Computed values

rhombohedral Sc<sub>3</sub>Pt<sub>2</sub> (space group R-3); r2SCAN; width of the energy range where the principal components of Re ε differ in sign 0.00 eV; average interband contribution to Im(ε) in the 800–2500 nm range 44
orthorhombic Co<sub>2</sub>Al (space group Cmcm); r2SCAN; width of the energy range where the principal components of Re ε differ in sign 0.00 eV; average interband contribution to Im(ε) in the 800–2500 nm range 27
hexagonal BiNi<sub>2</sub>Te<sub>2</sub> (space group P6<sub>3</sub>/mmc); r²SCAN+rVV10; width of the energy range where the principal components of Re ε differ in sign 0.00 eV; average interband contribution to Im(ε) in the 800–2500 nm range 42
tetragonal Ba<sub>2</sub>PdAu<sub>3</sub>Zn<sub>4</sub> (space group P-4m2); r2SCAN; width of the energy range where the principal components of Re ε differ in sign 0.00 eV; average interband contribution to Im(ε) in the 800–2500 nm range 36
orthorhombic LaInAl<sub>3</sub> (space group Imma); r2SCAN; width of the energy range where the principal components of Re ε differ in sign 0.00 eV; average interband contribution to Im(ε) in the 800–2500 nm range 56
orthorhombic Ni<sub>2</sub>InTe (space group Pbcm); r2SCAN; width of the energy range where the principal components of Re ε differ in sign 0.00 eV; average interband contribution to Im(ε) in the 800–2500 nm range 35
tetragonal YMg<sub>2</sub>Zn<sub>2</sub> (space group I4/mmm); r2SCAN; width of the energy range where the principal components of Re ε differ in sign 0.00 eV; average interband contribution to Im(ε) in the 800–2500 nm range 22
Ru3Zn (space group P-6m2); r2SCAN; width of the energy range where the principal components of Re ε differ in sign 0.15 eV; average interband contribution to Im(ε) in the 800–2500 nm range 61
monoclinic Ca<sub>3</sub>Ag<sub>2</sub>Ga<sub>4</sub> (space group C2/m); r2SCAN; width of the energy range where the principal components of Re ε differ in sign 0.00 eV; average interband contribution to Im(ε) in the 800–2500 nm range 27
NiRhO4 (space group I41md); r²SCAN+U; width of the energy range where the principal components of Re ε differ in sign 0.00 eV; average interband contribution to Im(ε) in the 800–2500 nm range 26
monoclinic Y<sub>2</sub>Ir<sub>2</sub>Zn<sub>3</sub> (space group C2/m); r2SCAN; width of the energy range where the principal components of Re ε differ in sign 0.00 eV; average interband contribution to Im(ε) in the 800–2500 nm range 43
orthorhombic Ca<sub>3</sub>Pd<sub>4</sub>Bi<sub>8</sub> (space group Pbam); r²SCAN+rVV10; width of the energy range where the principal components of Re ε differ in sign 0.00 eV; average interband contribution to Im(ε) in the 800–2500 nm range 44